Simulation summary

Q: What does vdW-DF2 give for a (100)-oriented surface of Al5AuPtSr in Imm2 (8.2 Å thick) (remark: doubtful)?
A: The DOS within ~0.2 eV of EF is 0.502 states/eV per atom.

Task: estimate the PBEsol result for a (100)-oriented surface of Co4Pt3 in I4/mmm (5.3 Å thick).
Answer: DOS within ~0.2 eV of EF 1.170 states/eV per atom, spin polarization near the Fermi level -50.07 % and maximum site-projected spin moment 1.934 Bohr magnetons

Task: estimate the PBEsol result for a (100)-oriented surface of AsCeORu in P4/nmm (12.2 Å thick).
Answer: DOS within ~0.2 eV of EF 1.542 states/eV per atom, spin polarization near the Fermi level 65.10 % and maximum site-projected spin moment 0.512 Bohr magnetons

Task: estimate the PBEsol result for BaCu2Si in P63/mmc.
Answer: DOS within ~0.2 eV of EF 0.394 states/eV per atom, polycrystalline shear modulus in the Voigt-Reuss-Hill approximation 30.03 GPa, Hill-averaged Young's modulus 78.17 GPa, elastic stiffness constant C11 161.7 GPa, elastic stiffness constant C12 52.29 GPa and elastic stiffness constant C13 19.65 GPa

Task: estimate the SG4 result for the (110) surface of Ti4NiZn in P4/mmm (4.2 Å film).
Answer: DOS within ~0.2 eV of EF 1.404 states/eV per atom

Task: estimate the r²SCAN result for the (110) surface of MgY2Ag in P4/mmm (10.4 Å film).
Answer: DOS within ~0.2 eV of EF 0.992 states/eV per atom

Task: estimate the HSE06 result for a (110) film of Al5Cu4Rh (roughly 9 Å in thickness, a {310} face of the cubic parent, outermost copper substituted with cobalt).
Answer: DOS within ~0.2 eV of EF 0.248 states/eV per atom and spin polarization near the Fermi level -1.88 %

Task: estimate the PBEsol result for a (11-20)-oriented surface of HfS2Sn in R-3m (13.9 Å thick).
Answer: DOS within ~0.2 eV of EF 0.435 states/eV per atom

Task: estimate the HSE06 result for the (11-20) surface of EuAl2Ge2 in P-3m1 (6.3 Å film).
Answer: DOS within ~0.2 eV of EF 0.155 states/eV per atom, spin polarization near the Fermi level 56.11 % and maximum site-projected spin moment 6.959 Bohr magnetons

Q: What does HISS give for a (0001) film of cobalt metal (thickness ≈ 10 Å)?
A: The DOS within ~0.2 eV of EF is 0.189 states/eV per atom, the spin polarization near the Fermi level is -6.20 % and the maximum site-projected spin moment is 2.079 Bohr magnetons.

Q: What does vdW-DF3-opt2 give for a (110)-oriented surface of AuInPdY in F-43m (7.2 Å thick)?
A: The DOS within ~0.2 eV of EF is 0.484 states/eV per atom.

Q: What does PBEsol give for a (001)-oriented surface of IrSiSr in P213 (12.9 Å thick)?
A: The DOS within ~0.2 eV of EF is 0.508 states/eV per atom.

Q: What does HSE06 give for a (311)-oriented surface of L12 Ir3Ta (3.5 Å thick)?
A: The DOS within ~0.2 eV of EF is 0.665 states/eV per atom.

Q: What does r²SCAN give for a (110) film of ScAuAg (about 7 Å thick, with Cu for the outermost Ag)?
A: The DOS within ~0.2 eV of EF is 0.669 states/eV per atom.

Task: estimate the LDA result for a sheet of Cu2Te in Cmcm (1 layer).
Answer: DOS within ~0.2 eV of EF 0.498 states/eV per atom

Q: What does PBEsol give for the (11-20) surface of Sc2In2S in R-3m (7.0 Å film) (remark: doubtful)?
A: The DOS within ~0.2 eV of EF is 0.674 states/eV per atom.